Computed values

Compound	Case	Functional	Remark	N Bader charge (ground state) [e]	q$_{Bader}$(N) with the core hole (hole charge included) [e]
a-Si$_3$N$_4$ with 4.3 NH$_2$/nm² and 4.3 NH/nm²	surface N atom (bonded to 2 H and Si, and to Ti of the adsorbate; donating 2 H bonds to N; 0.8 Å below the adsorbate-free surface's top heavy atom) beside intact adsorbed Ti(NMe2)4, surface concentration Γ = 0.86 nm⁻²	r2SCAN on r2SCAN+rVV10 geometries	one small patch, and a learned potential made the glass; the surface is metastable, as it has a lower form; partly dissociated, with a bond stretched by over 18%; a bond of the surface opens	-1.74	-1.49